Computed values

Within PBEsol, In4P3Sb (Pmm2) is found to have a lowest Γ-point phonon frequency excluding acoustic modes (imaginary reported as negative) of 42.10 cm^-1.

KLaSn2O6 (No. 44) (same cell size and shape as KLaTi2O6) was studied in RS-DDH, where its theoretical direct band gap equals 5.608 eV.

Within PBEsol+D3(BJ), ordered SnSe0.5S1.5 (No. 166) is found to have a theoretical band gap Eg of 0.51 eV.

Within PBEsol, Sr3Ti2SnO9 (No. 164) (uniaxial strain ∥ [11-20]: -3.6%, transverse dimensions constant) is found to have a strain energy per atom of 16.75 meV atom⁻¹ and a tension-positive uniaxial stress of -12.56 GPa.

Within HSE12s, Nb5Mo3 (No. 123) (at p = 6 GPa) is found to have a theoretical band gap Eg of 0.00 eV.

Within r²SCAN+rVV10, MgSbO2F (P21/m) (+1% uniaxial strain along [001]) is found to have a unit-cell edge length a of 4.667 angstrom, a length of lattice vector b of 3.872 angstrom, a cell length c of 7.261 angstrom, a theoretical density of 4.990 g/cc, an average distance from each atom to its closest neighbor of 1.966 angstrom and a shortest center-to-vertex distance in the Mg coordination polyhedron of 1.883 angstrom.

ordered Ga0.625Sc0.375N (No. 156) (same cell size and shape as Ga5Al3N8) was studied in GW (G0W0@r²SCAN), where its theoretical band gap Eg equals 4.16 eV.

CdAu2F8 (No. 12) was studied in rVV10, where its theoretical direct band gap equals 1.619 eV.

Within r²SCAN, Cs2Cd2SnTe4 (No. 12) is found to have a unit-cell edge length a of 17.41 angstrom, a length of lattice vector b of 4.715 angstrom, a cell length c of 9.009 angstrom, a theoretical density of 5.306 g/cc, an average distance from each atom to its closest neighbor of 3.104 angstrom and a β (conventional cell) of 108.6 °.

Within LDA, CaRh2GaSi (I4mm) is found to have a ΔHf of -0.89 eV per atom.

Within r²SCAN, Be2Zn3S4Se (No. 119) (shear strain of +3.6% between the [100] and [001] directions) is found to have a lowest Γ-point phonon frequency excluding acoustic modes (imaginary reported as negative) of 73.87 cm^-1, an average electronic part of the relative permittivity of 5.380 and a static refractive index n(0) averaged over directions of 2.319.

Within rVV10, Hf2SSeTe2 (P3m1) is found to have a unit-cell edge length a of 3.869 angstrom, a cell length c of 12.88 angstrom, a theoretical density of 7.197 g/cc and an average distance from each atom to its closest neighbor of 2.731 angstrom.